GeTe0.867Se0.133 [R3m, No. 160], configurationally random alloy
functional: HSE
calculated Eg^SOC: 0.67 eV
calculated direct gap Eg^dir: 0.94 eV
calculated band gap bowing parameter: -0.22 eV